AgPd2Zn (P4/mmm), started as P4/mmm by PBEsol (remark: doubtful: differences from other cells or methods may come from unequal k-meshes, smearings or other settings) → bulk modulus 159 GPa
monoclinic CrInO₂ (C2/m, #12), +0.75% biaxial strain parallel to (010) by r2SCAN → longest distance from In to its first shell of neighbours 2.273 Å, strain normal to the (010) plane -0.408 %
tetragonal tristrontium aluminate (I4/mmm, #139) by PBEsol+D3(BJ) → theoretical band gap 1.93 eV; vs expt.: Sr3Al2O6 (Pa-3): band gap 6.3 eV
Ta2Nb4As3P3 (Cm) by PBEsol → volume 16.3 Å³/atom
rhombohedral magnesium cyanamide (R3̄m, #166), -1% uniaxial strain parallel to [0001] by TM → volume 10.7 Å³/atom
monoclinic MnSe₄Ti (P2/m, #10) by vdW-DF → density of states within about 0.2 eV of the Fermi level 0.361 states/eV per atom, spin polarisation near the Fermi level -18.18 %, largest spin moment on one atom 2.775 μB
hexagonal Cu₂GaLa (P6₃/mmc, #194) by BEEF-vdW → formation energy -0.33 eV/atom
MnAuNiAl (Pmmm) by r2SCAN (remark: not the ground state; doubtful: it relaxed to a cell whose proportions differ from the given one's by over 8%) → orbital moment of the most magnetic element 0.006 μB, Poisson's ratio (Hill average) 0.355, longitudinal speed of sound in a polycrystal 4.526 km/s, transverse speed of sound in a polycrystal 2.145 km/s, elastic Debye temperature 297.3 K
rhombohedral C₃PTa₄ (R3̄m, #166), with the lattice vectors of Zr₄C₃P by PBEsol → density of states within about 0.2 eV of the Fermi level 0.446 states/eV per atom, shear modulus (Hill average) 82.39 GPa, Young's modulus (Hill average) 207.5 GPa, elastic constant C11 276.6 GPa, elastic constant C12 57.35 GPa, elastic constant C13 86.70 GPa
triclinic C₁₀H₁₀O₄S₂ (P1̄, #2), external pressure of 4 GPa by MGGAC → hole mass (harmonic mean over directions) 1.252 m_e
rhombohedral Cd₂Pb₂Se₅Sn (R3m, #160), R3m atomic arrangement with 12% mixed pairs by WC (remark: doubtful: it includes the strain energy of another functional's geometry) → formation energy -0.54 eV/atom
FeNb2S6 (Cm), +1.6% uniaxial strain along [010] by rVV10 → theoretical smallest direct gap 1.100 eV
tetragonal magnesium metastannate (P4/mbm, #127) by PBEsol → formation energy -1.85 eV/atom
Lu3InO6 (R-3) by r2SCAN → density 8.812 g/cm³, mean distance to the nearest neighbour 2.169 Å, lattice constant a 9.369 Å, lattice constant c 10.94 Å, mean distance from the In site to its 6 nearest neighbours 2.174 Å
rhombohedral Ag₃Li₄Rh (R3̄m, #166) by PBEsol (remark: without LO-TO splitting) → highest zone-center phonon frequency 439 cm-1
trigonal Hg₆Mg₂S₅Se₃ (P3m1, #156), +1.2% biaxial strain parallel to (112̄0) by BEEF-vdW → volume 28.4 Å³/atom